Simulation summary

Within r2SCAN, Ti4Al5 (space group I4/mmm) is found to have a mean Bader atomic volume of titanium of 13.7 Å^3 and a mean Bader atomic volume of aluminum of 17.9 Å^3.